scheelite ZrGeO4, at 5 GPa
functional: rigid-ion Morse (force field)
lowest optical phonon at the zone centre (negative if imaginary): 169.9 cm⁻¹

CaGa2S2Se2 (space group Cccm)
functional: DFT (PBEsol)
hole mass (harmonic mean over directions): 0.646 m_e
shear modulus (Hill average): 24.02 GPa
Young's modulus (Hill average): 60.22 GPa
Poisson's ratio (Hill average): 0.253
longitudinal speed of sound in a polycrystal: 4.183 km/s

YCoAl5 (space group P4/mmm), +2% uniaxial strain along [100]
functional: MACE-MPA-0 (machine-learned potential)
lowest optical phonon at the zone centre (negative if imaginary): 139.5 cm⁻¹

Mg5Au (space group P4/mmm), on the lattice of Mg5Ni
functional: MS-B86bl
density of states within about 0.2 eV of the Fermi level: 0.382 states/eV per atom

CsNa2ScP2O8 (space group P-3m1)
functional: DFT (r2SCAN)
volume: 13.7 Å³/atom

TaTiN2 (space group Cmc2_1), on the lattice of TaWN2
functional: DFT (r2SCAN)
phonon-limited resistivity at 300 K: 44.2 μΩ cm

In4AlSb5 (space group I-4m2)
functional: DFT (r2SCAN)
volume: 34.0 Å³/atom

TiNbP2 (space group R3m)
functional: DFT (PBEsol)
bulk modulus: 169 GPa

SO2 (space group Pmc2_1)
functional: r2SCAN+D3(BJ)
lowest optical phonon at the zone centre (negative if imaginary): 36.06 cm⁻¹

Au2Tl2I3Br5 (space group P1)
functional: rVV10
bulk modulus: 17 GPa

CsKPdCl4 (space group Pmmm)
functional: hybrid DFT (HSE06)
calculated band gap: 3.24 eV

MgZn3Te4 (space group R3m)
functional: DFT (PBEsol)
lowest optical phonon at the zone centre (negative if imaginary): 29.49 cm⁻¹

Al3TaO7 (space group C222_1)
functional: hybrid DFT (HSE06)
formation energy: -2.66 eV/atom

CaZnAl (space group C2/m)
functional: hybrid DFT (HSE06)
formation energy: -0.29 eV/atom

Ba2SrAs2 (space group P-3m1)
functional: vdW-DF2
volume: 39.6 Å³/atom

TiGe2 (space group I4/mmm), on the lattice of WGe2
functional: DFT (r2SCAN)
lowest optical phonon at the zone centre (negative if imaginary): 148.6 cm⁻¹

Ni3In2Te2 (space group R-3m)
functional: SevenNet-0 (machine-learned potential)
volume: 19.5 Å³/atom

ZnV4GaC2 (space group P-6m2)
functional: DFT (PBEsol)
bulk modulus: 182 GPa

TiW3 (space group P2/m)
functional: PBEsol+SOC
density of states within about 0.2 eV of the Fermi level: 0.905 states/eV per atom
mean Fermi velocity: 3.765 10⁵ m/s

Al5P3AsSb (space group R3m)
functional: DFT (r2SCAN)
lowest optical phonon at the zone centre (negative if imaginary): 51.06 cm⁻¹

W3MoS8 (space group Pmm2)
functional: DFT (LDA)
formation energy: -1.04 eV/atom

MgLaCu2 (space group R-3m)
functional: DFT (r2SCAN)
resistivity from phonons at 300 K (in the basal plane): 20.63 μΩ cm
resistivity from phonons at 300 K (along c): 62.03 μΩ cm
electron-phonon coupling constant λ: 0.528
electrons' mean free path at 300 K: 4.906 nm

Ga3Al2BAs6 (space group P3m1), -0.8% biaxial strain in the (0001) plane
functional: M11-L
calculated smallest direct gap: 0.445 eV

HfRh2Cu (space group P4/mmm)
functional: MACE-MPA-0 (machine-learned potential)
formation energy: -0.73 eV/atom